First-principles data

Within optB88-vdW, a neutral Mg-on-Pt antisite in MgPtAl5 (P4/mmm) (28-atom cell) is found to have a density of states within about 0.4 eV of the Fermi level of 0.350 states/eV per atom. Within DFT-HSE06, Sn substituting for Ge in α-GeTe (R3m) (1 in 27) is found to have a substitution energy of -0.3 eV. Within HISS, monoclinic Sn4Si9C (Cm, #8) is found to have a volume of 21 Å³/atom. Within SCAN, the point defect As_{Ge} (site 3 of 5) in orthorhombic SnGe5Si8 (Imm2, #44) (1 in 10) is found to have a computed widest gap near the Fermi level of 0.473 eV and a computed gap between filled and empty levels of 0.000 eV. A (1 0 0)-oriented surface of tetragonal CuAgMg4 (I422, #97) (13.0 Å film) was studied in r2SCAN+rVV10, where its surface energy equals 1.2 J/m2. The neutral point defect Te_{i} in rhombohedral ordered Cd0.625Zn0.375Se0.75Te0.25 (R3m, #160) (48-atom cell) was studied in HSEsol, where its computed widest gap near the Fermi level equals 0.657 eV and its computed gap between filled and empty levels equals 0.657 eV. Within HSE12, a (0 1 0)-oriented surface of monoclinic ordered In0.2Al0.8As0.4Sb0.6 (Cm, #8) (6.4 Å film) is found to have an ionization potential of 5.6 eV. Within DFT-r2SCAN, Pd substituting for Cu in Ti2CuSn (P4/mmm) (1 in 8) is found to have a lattice constant a of 3.979 Å, a lattice constant c of 4.170 Å, a mean distance from the doped site to its 12 nearest neighbours of 2.877 Å and a change in volume per atom of 0.458 %. The point defect Lu_{Sc} in trigonal SnZrScC (P-3m1, #164) (1 in 8) was studied in DFT-r2SCAN, where its density of states within about 0.4 eV of the Fermi level equals 0.368 states/eV per atom. The point defect Cu_{Pt} in cubic Ni4PtHf (F-43m, #216) (1 in 4) was studied in DFT-r2SCAN, where its substitution energy equals 1.0 eV. Within vdW-DF, a (0 1 0)-oriented surface of orthorhombic WTa5 (Cmmm, #65) (13.8 Å film) is found to have a density of states within about 0.2 eV of the Fermi level of 1.227 states/eV per atom. The point defect Sn_{Se} (site 1 of 4) in 4Hc-TaSe2 (P6_3mc, #186) (1 in 24) was studied in r2SCAN+D3(BJ), where its density of states within about 0.4 eV of the Fermi level equals 0.568 states/eV per atom. A neutral Mg-on-Ga antisite (site 1 of 2) in MgGa2Se2Te2 (P1) (35-atom cell, from the pure elements) was studied in PET-OMat-S+D3(BJ) (machine-learned potential), where its formation energy equals -0.5 eV. Within DFT-r2SCAN, CaYCu2Ge2 (P-3m1) is found to have a volume of 20 Å³/atom. The (111) surface of K2VBr6 (Fm-3m) (5.9 Å film) was studied in BEEF-vdW, where its density of states within about 0.2 eV of the Fermi level equals 0.611 states/eV per atom, its spin polarisation near the Fermi level equals 100 % and its largest spin moment on one atom equals 1.102 μB. orthorhombic RhGeO4 (Cmmm, #65) was studied in SevenNet-l3i5 (machine-learned potential), where its volume equals 10 Å³/atom. Within DFT-r2SCAN, P substituting for Se in Y8CuTe4Se3 (R-3m) (1 in 6) is found to have a density of states within about 0.4 eV of the Fermi level of 0.451 states/eV per atom. Within DFT-PBEsol, monoclinic Ni7Nb2 (C2/m, #12) is found to have a volume of 12 Å³/atom. Within PET-OMat-S+D3(BJ) (machine-learned potential), monoclinic ordered Bi2Mo0.5W0.5O6 (Cm, #8) is found to have a highest zone-centre vibration of the computed cell of 822.6 cm⁻¹. Within DFT-PBEsol, a neutral Cs vacancy in Cs2NaMnH6 (P-3m1) (30-atom cell, from the pure elements) is found to have a formation energy of 1.2 eV. Within vdW-DF-cx, the point defect Pd_{Ag} (next to 9 Ag and 3 Au) in hexagonal Ag5Au (P-62m, #189) (1 in 30) is found to have a density of states within about 0.4 eV of the Fermi level of 0.265 states/eV per atom. Within DFT-PBEsol, a (1 1 0)-oriented surface of tetragonal CoRh (I4_1/amd, #141) (7.7 Å film) is found to have a density of states within about 0.2 eV of the Fermi level of 1.714 states/eV per atom, a spin polarisation near the Fermi level of -12.85 % and a largest spin moment on one atom of 1.965 μB. A neutral Ag-on-Ir antisite in La2IrAgZn (P-1) (30-atom cell, from the pure elements) was studied in rev-vdW-DF2 (remark: doubtful: it includes the strain energy of another functional's geometry), where its formation energy equals 0.9 eV. A neutral Zr vacancy (next to 3 C and 3 N) in Zr3NbC2N2 (R-3m) (32-atom cell, from the pure elements) was studied in PET-OMat-S (machine-learned potential), where its formation energy equals 4.6 eV. Within DFT-HSE06, a (1 0 0)-oriented surface of monoclinic HgFeO (C2/m, #12) (4.3 Å film) (remark: doubtful) is found to have an ionization potential of 5.2 eV. Within DFT (LDA), a (1 1 0)-oriented surface of orthorhombic Sn4Rh (Ccce, #68) (8.3 Å film) is found to have a density of states within about 0.2 eV of the Fermi level of 0.541 states/eV per atom. Within PET-MAD-S 1.6 (machine-learned potential), monoclinic Nb2Ta4W (Cm, #8) is found to have a bulk modulus of 136 GPa. A sheet of BiRhBr6 (C2) (3 layers) was studied in HSE06+D3, where its electron affinity equals 4.6 eV. orthorhombic WTi2Hf3 (Cmmm, #65) was studied in r2SCAN-L, where its formation energy equals 0.1 eV/atom. The point defect Mg_{In} in tetragonal InZn2Ca2 (P4/mbm, #127) (1 in 6) was studied in DFT (LDA) (remark: doubtful: it includes the strain energy of another functional's geometry), where its substitution energy equals 0.6 eV. A (11-20)-oriented surface of rhombohedral Pd2BaGe (R-3m, #166) (8.7 Å film) was studied in DFT-r2SCAN, where its surface energy equals 0.9 J/m2. The neutral point defect Al_{i} in rhombohedral Al7Ag (R-3m, #166) (32-atom cell, Ag-rich) was studied in DFT (LDA) (remark: doubtful: it includes the strain energy of another functional's geometry), where its formation energy equals 2.7 eV.